{"compound": "gas-phase ion-pair formation e⁻ + BMe(NH2)2 → B(NH2)2⁺ + CH3⁻ + e⁻", "method": "PBE0-D3(BJ)//ωB97X-D3(BJ)", "remark": "not checked against measurements", "thermodynamic energy threshold E_thr at 0 K [eV]": 10.30}
{"compound": "single Pb atom on freestanding pristine monolayer 1H-MoTe2", "system": "at its landing site", "method": "r²SCAN+rVV10", "remark": "this method missed its lab check", "magnitude of z relative to the sheet midplane [Å]": 4.64}
{"compound": "O interstitial in a TiN(001)/monoclinic HfO2(010)/TiN(001) stack", "system": "interface 2, 2.1 Å from the electrode's surface plane, 9.4×10¹³ /cm²", "method": "DFT-PBEsol", "remark": "one site in one model; the defect moves or rebonds away from this site; includes another atom's leaving its site", "Bader charge transfer from defect to electrode, in electrons gained by the electrode": -0.05, "Bader effective charge of the O atom (negative = electrons gained) [e]": -1.31}
{"compound": "Ge(110):H (1 H per top Ge)", "system": "etch step (*Ge)(*GeH)2GeH + HBr(g) → (*Ge)(*GeH)2GeBr + H2(g) (HBr replacing H), A_cell = 1.36 nm²", "method": "rev-vdW-DF2//r²SCAN+rVV10", "remark": "r2SCAN+rVV10 missed its lab check on barriers", "Ea (from the adsorbed state) [eV]": 0.98, "relative TS energy (separated reactants = 0) [eV]": 0.81, "E(TS) − E(adsorbed products) [eV]": 1.16}
{"compound": "β-Si3N4(0001) with 6.0 NH2 and 6.0 NH per nm²", "system": "reaction N-H* + HfCl4 → N-HfCl3* + HCl (first ligand exchange), 1.50 nm² cell", "method": "transition-state theory on r²SCAN+rVV10", "remark": "this method missed its lab check on barriers; a lower path may exist; the products lie above the transition state", "log rate (base 10, s⁻¹ per free site) with the gas at 1 Torr as the initial state, at 400 °C": 4.2}
{"compound": "lone Nb atom on a substrate-free pristine InSe single layer", "method": "RPBE on r²SCAN+rVV10 geometries", "remark": "not checked against measurements; a trap on the path costs more to leave; the highest hop lies on one face, not in the crossing", "through-plane migration barrier across the sheet from the landing site [eV]": 0.00}
{"compound": "polar dissociation of an isolated GeF(NH2)3 molecule to Ge(NH2)3⁺ and F⁻ by electron impact", "method": "ωB97M-V//ωB97X-D3(BJ)", "remark": "not checked against measurements", "thermodynamic energy threshold E_thr at 0 K [eV]": 8.30}
{"compound": "Si on N's site in free-standing monolayer h-BN", "method": "DFT-HSE06", "remark": "such values missed their lab check", "(0/+) thermodynamic transition level above the valence band edge [eV]": 0.22, "(+1/0) charge transition level relative to the vacuum level [eV]": -6.35, "(-/0) thermodynamic transition level above the valence band edge [eV]": 3.26, "(0/-1) charge transition level relative to the vacuum level [eV]": -3.31}
{"compound": "an O vacancy near the interface of amorphous Al2O3 on amorphous In3GaZn2O8", "system": "2.1 Å into the amorphous Al2O3 from interface 2, at a site bonded to 2 Al", "method": "DFT-r2SCAN", "remark": "one site in one model; one charge is only metastable; the same calculation in HSE06 missed its lab check", "Et − Ev (+1/0), a-In3GaZn2O8 [eV]": 1.66}
{"compound": "[Au(CH2N5)(H2O)] (solvent: water)", "system": "linear, singlet, ligand bound by 1 ring N; ligand, in any protonation state: 5-aminotetrazolate", "method": "ωB97M-V/SMD//B3LYP-D4 with no outer waters", "HOMO eigenvalue [eV]": -8.830, "LUMO level (possibly a diffuse orbital) [eV]": 0.752, "solvation energy ΔE_solv in implicit solvent [kJ mol⁻¹]": -145.1, "total dipole moment [D]": 17.62}
{"compound": "clean cobalt (0001) surface", "system": "reaction HfCp(OMe)3 → Hf(C5H5)(OMe)2* + OMe* (HfCp(OMe)3 = (cyclopentadienyl)trimethoxohafnium), 0.84 nm² supercell, gas pressure 10 Pa", "method": "transition-state theory on r²SCAN+rVV10", "remark": "this method missed its lab check on sticking probabilities; crowded by its periodic images; the product can fall back, so it assumes a further step that takes 1 s", "base-10 logarithm of the per-site net rate in s⁻¹ at 150 °C, assuming no competing reactions": -0.7, "base-10 logarithm of the per-site net rate in s⁻¹ at 250 °C, assuming no competing reactions": -0.6, "base-10 logarithm of the per-site net rate in s⁻¹ at 350 °C, assuming no competing reactions": -1.6, "base-10 logarithm of the per-site net rate in s⁻¹ at 450 °C, assuming no competing reactions": -3.7}
{"compound": "a free-standing (100) film of 16 cation layers cut from tetragonal (P42/nmc) ZrO2", "system": "indexed on a 3.6 × 3.6 × 5.2 Å cell, bare", "method": "one-shot HSE06 on r²SCAN+rVV10 orbitals and geometries", "remark": "not checked against measurements; the k-mesh can miss a band edge", "ionization energy averaged over both surfaces [eV]": 6.63, "Eea averaged over the two sides [eV]": 1.50, "calculated band-gap energy (counting any surface states) [eV]": 5.1}
{"compound": "Cl-terminated Si(001)-(2×1) under −1.5% in-plane strain", "system": "reaction H(g) + Cl* → HCl(g) (abstraction by a radical) at a surface Si atom, in-plane supercell area 2.29 nm²", "method": "rev-vdW-DF2//r²SCAN+rVV10", "remark": "not checked against measurements", "adsorption energy before reaction, E(adsorbed) − E(separated) [eV]": -0.05, "E_rxn (separated products vs. separated reactants) [eV]": -0.50, "pre-desorption reaction energy, from separated reactants to adsorbed products [eV]": -0.74, "desorption energy of the gaseous product [eV]": 0.24}
{"compound": "low-density amorphous InGaZnO4 (5.24 g/cm³)", "system": "O atom (bonded to 2 Ga and 1 Zn; 3.78 Å from the defect) at interstitial H (charge +1; as a hydroxyl; nearest metals In at 2.6 Å, In at 2.7 Å, Ga at 3.0 Å, Ga at 3.1 Å and Zn at 3.1 Å)", "method": "DFT-r2SCAN", "remark": "such values missed their lab check; a learned potential made the glass", "nuclear quadrupole coupling constant C_Q of ¹⁷O [MHz]": 5.30, "EFG tensor asymmetry": 0.30}
{"compound": "Mg/Si co-substituted wurtzite AlN with cation-site fractions of 16.7% Mg and 16.7% Si", "system": "cell and ions relaxed to zero stress, one Al32Mg8Si8N48 SQS cell, single ferroelectric domain", "method": "r²SCAN+rVV10", "clamped-ion piezoelectric coefficient e33 [C/m2]": -0.42, "e33^int [C/m2]": 1.86, "clamped-ion elastic constant C33 [GPa]": 466}
{"compound": "α-cristobalite SiO2(101) with a single-silanol density of 4.9 nm⁻²", "system": "band of the Hf-N stretch of N bonded to two C and Hf (mixed with the torsion of CH3 bonded to C; the 3rd highest in wavenumber of 3 such; 2 modes per cell) at the reacting site after the step O-H* + Hf(NEtMe)4 → O-Hf(NEtMe)3* + HNEtMe, 1.6 nm² per periodic cell", "method": "r²SCAN+rVV10", "remark": "not checked against measurements; the product may have lower forms; less sure, as it couples to atoms that were held", "per-cell infrared absorption intensity for light polarized normal to the surface [km/mol]": 5.1}
{"compound": "Σ55 (756)[11-2] symmetric tilt grain boundary in bcc Mo", "method": "RPBE", "remark": "not checked against measurements", "work of separation per unit area [J/m²]": 3.82}
{"compound": "the reaction CH2CO* → CH2* + CO* on Ru(0001)", "method": "r²SCAN+rVV10//rev-vdW-DF2", "remark": "the same calculation in rev-vdW-DF2 missed its lab check; no saddle, as the path falls straight to the products", "ΔE_max of the proposed path vs. adsorbed reactant [eV]": 0.43, "Ea,app along the proposed path (gas-phase reactant as reference) [eV]": -1.92}
{"compound": "jacutingaite (HgPt2Se3)", "system": "at the r2SCAN equilibrium geometry", "method": "HSE06 + Boltzmann transport with a constant mean free path", "remark": "the same calculation in r2SCAN missed its lab check; this method found a gap on its coarse mesh, which may be false", "apparent Hall density at T = 295 K based on the magnitude of the average RH [×10²² cm⁻³]": 0.270, "μH/λ at 295 K (mean free path λ in nm) [cm² V⁻¹ s⁻¹]": 2.83}
{"compound": "the product complex of the gas-phase protolysis Ir(EtCp)(chd) + CH3OH → Ir(CH3O)(chd) + EtCpH", "system": "singlet; EtCpH: 1-ethylcyclopentadiene, chd: 1,3-cyclohexadiene", "method": "PW6B95-D3(BJ)//ωB97X-D3(BJ)", "remark": "not checked against measurements", "ΔH(298 K) relative to separated reactants [kJ mol⁻¹]": 93.5}
{"compound": "gas-phase reaction Si(OiPr)4 + H2O → Si(OH)(OiPr)3 + iPrOH", "method": "PBE0-D3(BJ)", "remark": "not checked against measurements", "molar enthalpy of reaction, Δ_rH_m, at 298 K [kJ mol⁻¹]": 8.1, "ΔrS(298 K, 1 bar) [J/(mol K)]": 51}
{"compound": "orthorhombic Pca2_1 Hf0.5Zr0.5O2 with La and Si on 6.25% and 3.12% of the cation sites and compensating V_O on 1.56% of the O sites", "system": "fully relaxed (zero stress), one Zr15Hf14La2SiO63 SQS realization, single ferroelectric domain, Voigt axes 1 ∥ long lattice vector and 3 ∥ P counted from fluorite", "method": "DFT-r2SCAN", "remark": "not checked against measurements", "stiffness coefficient C44 [GPa]": 78, "stiffness coefficient C55 [GPa]": 63, "stiffness coefficient C66 [GPa]": 100}
{"compound": "fluorine incorporated in place of oxygen in an amorphous oxide of In, Ga and Zn in the atomic ratio 1:3:6", "system": "O site originally coordinated by Ga (1.84 Å) and three Zn (1.99, 2.01, 2.07 Å), EF at the CBM, referenced to ½F2 and ½O2", "method": "HSE06 (relaxed in HSE06)", "remark": "a learned potential made the glass; not checked against measurements; one site in one model", "charged-state formation energy (q = +1) [eV]": -0.56, "charged-state formation energy (q = -1) [eV]": 0.46}
{"compound": "TiSi2", "space_group": "Fddd", "system": "interstitial Ti, with a the shortest axis and c the longest", "method": "r²SCAN + transition-state theory with r²SCAN vibrations", "remark": "this method missed its lab check on diffusion in compounds", "lg D of the migrating defect in the [001] direction (c axis), D in cm² s⁻¹, 300 °C": -10.3}
{"compound": "interstitial H near the interface of amorphous HfO2 on amorphous InGa3Zn2O8", "system": "6.3 Å into the amorphous InGa3Zn2O8 from interface 1, bonded to 1 O at charge +1, bonded to 1 Ga + 1 Zn at charge -1", "method": "HISS", "remark": "one site in one model; one charge is only metastable; the glass itself may hold the carrier; includes a wider rearrangement of the stack; not converged with the cell's size; the same calculation in HSE06 missed its lab check", "Et − Ev (+1/-1), a-InGa3Zn2O8 [eV]": 4.35}
{"compound": "free pair of neutral phosphorus and tantalum atoms", "system": "lowest state found, E(AB) − E(A) − E(B)", "method": "scalar-relativistic r²SCAN", "remark": "not checked against measurements; lacks spin-orbit coupling, which matters here", "E_int at R = 1.5 Å [eV]": 10.22, "E_int at R = 1.6 Å [eV]": 4.324, "E_int at R = 1.8 Å [eV]": -2.013, "E_int at R = 2 Å [eV]": -4.204}
{"compound": "a-InZnO (In:Zn = 1:1)", "system": "O atom (bonded to 2 In and 1 Zn; 3.03 Å from the defect) at interstitial H (charge -1; as H on metal; nearest metals In at 1.8 Å, Zn at 2.3 Å, Zn at 2.6 Å, Zn at 2.7 Å and In at 3.2 Å)", "method": "DFT-r2SCAN", "remark": "not checked against measurements; a learned potential made the glass; usually not the lowest form at this charge; without the cell's charged background, about 0.2 eV higher per unit of positive charge; with the core hole its sign may differ", "initial-state chemical shift of the O 1s binding energy from its mean in the defect-free film [eV]": -0.29, "initial-state chemical shift of the O 1s XPS binding energy from the same atom's defect-free value [eV]": 0.06}
{"compound": "an O vacancy holding two H in amorphous Ga-Zn oxide (Ga:Zn = 1:5)", "system": "mean over sites, Fermi level at the conduction band minimum, against ½O2 and ½H2", "method": "DD-PBE0", "remark": "a learned potential made the glass; not checked against measurements", "charged-state formation energy (q = +2) [eV]": 4.21, "charged-state formation energy (q = 0) [eV]": 3.37}
{"compound": "In-Ga-Zn oxide (amorphous, 4:2:3 metal atomic ratio)", "system": "O atom (bonded to 2 In, 1 Ga and 1 Zn; 2.60 Å from the defect) at interstitial H (charge -1; as H on metal; nearest metals In at 1.8 Å, Zn at 1.8 Å, Ga at 2.8 Å, In at 2.9 Å and Zn at 3.0 Å)", "method": "DFT-r2SCAN", "remark": "not checked against measurements; a learned potential made the glass; usually not the lowest form at this charge; without the cell's charged background, about 0.2 eV higher per unit of positive charge; with the core hole its sign may differ", "initial-state chemical shift of the O 1s binding energy from its mean in the defect-free film [eV]": -0.19, "initial-state chemical shift of the O 1s XPS binding energy from the same atom's defect-free value [eV]": -0.12}
{"compound": "amorphous Al2O3 with 7.2 OH per nm²", "system": "C atom (in CH3; bonded to 3 H, and to Al of the surface) of reacted InMe3 (split into C2H6In (on O) and CH3 (on Al)), coverage 0.90 per nm²", "method": "r²SCAN on r²SCAN+rVV10 geometries", "remark": "one small patch, and a learned potential made the glass; the surface is metastable, as it has a lower form; other products may be lower", "ground-state QTAIM charge of C [e]": -0.69, "final-state partial charge on C from Bader analysis, including the charge of the core hole [e]": -1.34, "screening electrons gained by the adsorbate with the core hole (Bader count, which overstates charge transfer)": 0.17}
{"compound": "pristine Cu2O(111)", "system": "ordered monolayer of the thiol C4H10S (R-SH → RS* + H*, R = butyl, H* on a surface anion), 3-molecule cell, 4.84 molecules/nm²", "method": "rev-vdW-DF2", "remark": "this kind of calculation missed its lab check; such changes were mostly too negative; a non-stoichiometric surface may be more stable; the molecules pull a cation off the surface, and may etch it", "work function shift ΔΦ on coating (vacuum-level step, excluding band bending) [eV]": -1.07}
{"compound": "gas-phase dissociative electron attachment e⁻ + SiCl(OMe)3 → SiCl(OMe)2 + OCH3⁻", "method": "ωB97M-V//ωB97X-D3(BJ)", "remark": "not checked against measurements", "thermodynamic energy threshold E_thr at 0 K [eV]": 3.80}